DFT results

1. Tl3PbBr5 (trithallium lead pentabromide) (P212121, #19): r2SCAN + SOC spin-orbit-induced spin splitting in the valence band 25 meV